First-principles data

| compound | symmetry | case | theory | result |
|---|---|---|---|---|
| L10 NiFe | P4/mmm | (110) surface, 14.0 Å film | GGA-PBEsol | average nearest-neighbor distance ⟨dNN⟩ 2.448 Å; separation of the film's two opposite outermost atomic planes 12.19 Å; shortest interatomic contact 2.422 Å |
| tetragonal IrNa4O4 (001) surface | I4/m | film thickness 4.7 Å | GGA-PBEsol | average nearest-neighbor distance ⟨dNN⟩ 2.073 Å; separation of the film's two opposite outermost atomic planes 2.305 Å; shortest interatomic contact 1.920 Å |
| rhombohedral InSbTe3 | R3m | 2D form, 2-layer stack | PBE+D3(BJ) | average nearest-neighbor distance ⟨dNN⟩ 2.980 Å; out-of-plane distance between the outermost atoms 16.93 Å; average layer-to-layer distance 9.816 Å |
| gallium oxide | - | film, in (100) orientation,, ~12 Å thick, outermost Ga replaced by Al | GGA-PBEsol | average nearest-neighbor distance ⟨dNN⟩ 1.856 Å; out-of-plane distance between the outermost atoms 9.875 Å; nearest-neighbour distance from a substitution site to the rest of the slab 1.810 Å |
| tetragonal CoFe2Ni (100) surface | I-4m2 | film thickness 5.2 Å | GGA-PBEsol | average nearest-neighbor distance ⟨dNN⟩ 2.418 Å; separation of the film's two opposite outermost atomic planes 3.561 Å; shortest interatomic contact 2.393 Å |
| rhombohedral Br6SnZn | R3 | 2D form, number of layers: 1 | PBE+D3(BJ) | average nearest-neighbor distance ⟨dNN⟩ 2.633 Å; out-of-plane distance between the outermost atoms 3.057 Å; a 6.602 Å |
| TiMoSi2 | Imm2 | (100) surface, 7.7 Å film | GGA-PBEsol | average nearest-neighbor distance ⟨dNN⟩ 2.514 Å; separation of the film's two opposite outermost atomic planes 6.032 Å; shortest interatomic contact 2.448 Å |
| Sn2CGe | P63mc | (10-10) surface, 10.1 Å film | GGA-PBEsol | average nearest-neighbor distance ⟨dNN⟩ 2.308 Å; separation of the film's two opposite outermost atomic planes 10.28 Å; shortest interatomic contact 2.112 Å |
| monoclinic AsGaP2 | Cm | 2D form, 2-layer stack | PBE+D3(BJ) | average nearest-neighbor distance ⟨dNN⟩ 2.344 Å; out-of-plane distance between the outermost atoms 11.03 Å; average layer-to-layer distance 5.974 Å |
| orthorhombic antimony trisulfide | Pnma | 2D form, 3-layer stack | PBE+D3(BJ) | average nearest-neighbor distance ⟨dNN⟩ 2.533 Å; out-of-plane distance between the outermost atoms 16.03 Å; average layer-to-layer distance 5.612 Å |
| MoSi2-type AlAu2 (001) surface | I4/mmm | film thickness 17.4 Å | GGA-PBEsol | average nearest-neighbor distance ⟨dNN⟩ 2.717 Å; separation of the film's two opposite outermost atomic planes 15.86 Å; shortest interatomic contact 2.674 Å |
| orthorhombic ordered W0.5Mo0.5 (100) surface | Cmmm | film thickness 6.3 Å | GGA-PBE | average nearest-neighbor distance ⟨dNN⟩ 2.610 Å; separation of the film's two opposite outermost atomic planes 4.438 Å; shortest interatomic contact 2.607 Å |
| γ''-NbNi3 (100) surface | - | film thickness 7.2 Å | GGA-PBEsol | average nearest-neighbor distance ⟨dNN⟩ 2.467 Å; separation of the film's two opposite outermost atomic planes 5.366 Å; shortest interatomic contact 2.444 Å |
| ordered GeSe0.75S0.25 | - | 2D form | GGA-PBE | average nearest-neighbor distance ⟨dNN⟩ 2.492 Å; out-of-plane distance between the outermost atoms 2.594 Å; a 7.849 Å; b lattice parameter 8.534 Å; average bond length from Se to its 3 closest atoms 2.622 Å; average bond length from S to its 3 closest atoms 2.473 Å |
| orthorhombic ordered CuIn0.5Al1.5 (110) surface | Fmm2 | film thickness 6.6 Å | GGA-PBE | average nearest-neighbor distance ⟨dNN⟩ 2.568 Å; separation of the film's two opposite outermost atomic planes 5.248 Å; shortest interatomic contact 2.485 Å |
| L12 Ni3Pt (111) surface | Pm-3m | film thickness 4.2 Å | GGA-PBE | average nearest-neighbor distance ⟨dNN⟩ 2.513 Å; separation of the film's two opposite outermost atomic planes 2.131 Å; shortest interatomic contact 2.491 Å |
| L11 PtCu | R-3m | (10-10) surface, 6.3 Å film | GGA-PBE | average nearest-neighbor distance ⟨dNN⟩ 2.594 Å; separation of the film's two opposite outermost atomic planes 5.302 Å; shortest interatomic contact 2.547 Å |
| trigonal potassium aluminum molybdate (10-10) surface | P-3m1 | film thickness 4.9 Å | r2SCAN meta-GGA | average nearest-neighbor distance ⟨dNN⟩ 1.801 Å; separation of the film's two opposite outermost atomic planes 6.753 Å; shortest interatomic contact 1.677 Å |
| rhombohedral bismuth selenide | R-3m | 2D form, 2-layer stack | PBE+D3(BJ) | average nearest-neighbor distance ⟨dNN⟩ 2.903 Å; out-of-plane distance between the outermost atoms 16.52 Å; average layer-to-layer distance 9.509 Å |
| orthorhombic ordered Hg0.4Zn0.6S0.8Se0.2 (010) surface | Imm2 | film thickness 7.9 Å | GGA-PBEsol | average nearest-neighbor distance ⟨dNN⟩ 2.338 Å; separation of the film's two opposite outermost atomic planes 6.598 Å; shortest interatomic contact 2.266 Å |
| rhombohedral Sc2Se2Te | R-3m | 2D form, 2-layer stack | rVV10 | average nearest-neighbor distance ⟨dNN⟩ 2.725 Å; out-of-plane distance between the outermost atoms 16.20 Å; average layer-to-layer distance 9.652 Å |
| orthorhombic GeNiPdSi (100) surface | Pmn21 | film thickness 5.1 Å | GGA-PBEsol | average nearest-neighbor distance ⟨dNN⟩ 2.306 Å; separation of the film's two opposite outermost atomic planes 3.465 Å; shortest interatomic contact 2.244 Å |
| InBi | - | (100) film, about 7 Å thick, with Sb for the outermost Bi | GGA-PBE | average nearest-neighbor distance ⟨dNN⟩ 3.132 Å; out-of-plane distance between the outermost atoms 5.039 Å; nearest-neighbour distance from a substitution site to the rest of the slab 3.046 Å |
| ZrCoBi | F-43m | (110) surface, 11.0 Å film | r2SCAN meta-GGA | average nearest-neighbor distance ⟨dNN⟩ 2.573 Å; separation of the film's two opposite outermost atomic planes 9.246 Å; shortest interatomic contact 2.401 Å |
| Pt2GeSi | Pmn21 | (100) surface, 5.5 Å film | GGA-PBE | average nearest-neighbor distance ⟨dNN⟩ 2.426 Å; separation of the film's two opposite outermost atomic planes 3.812 Å; shortest interatomic contact 2.387 Å |
| orthorhombic Ag3Sn (100) surface | Pmmn | film thickness 9.5 Å | DFT-LDA | average nearest-neighbor distance ⟨dNN⟩ 2.866 Å; separation of the film's two opposite outermost atomic planes 7.234 Å; shortest interatomic contact 2.844 Å |
| VSnO4 | Cmmm | (100) surface, 13.0 Å film | GGA-PBEsol | average nearest-neighbor distance ⟨dNN⟩ 1.900 Å; separation of the film's two opposite outermost atomic planes 12.85 Å; shortest interatomic contact 1.744 Å |
| tetragonal ordered In0.25Ga0.25Al0.5N (100) surface | I-4 | film thickness 11.5 Å | GGA-PBE | average nearest-neighbor distance ⟨dNN⟩ 1.897 Å; separation of the film's two opposite outermost atomic planes 10.71 Å; shortest interatomic contact 1.496 Å |
| cubic BYNO (110) surface | Fm-3m | film thickness 8.9 Å | GGA-PBEsol | average nearest-neighbor distance ⟨dNN⟩ 2.141 Å; separation of the film's two opposite outermost atomic planes 8.452 Å; shortest interatomic contact 1.838 Å |
| hexagonal Ag3Zn (0001) surface | P63/mmc | film thickness 9.3 Å | r2SCAN meta-GGA | average nearest-neighbor distance ⟨dNN⟩ 2.836 Å; separation of the film's two opposite outermost atomic planes 7.054 Å; shortest interatomic contact 2.832 Å |
| orthorhombic AgCu2Pt (110) surface | Pmm2 | film thickness 4.4 Å | r2SCAN meta-GGA | average nearest-neighbor distance ⟨dNN⟩ 2.591 Å; separation of the film's two opposite outermost atomic planes 2.512 Å; shortest interatomic contact 2.543 Å |
| trigonal ILiNiO6 (11-20) surface | P312 | film thickness 5.0 Å | GGA-PBE | average nearest-neighbor distance ⟨dNN⟩ 1.832 Å; separation of the film's two opposite outermost atomic planes 4.359 Å; shortest interatomic contact 1.700 Å |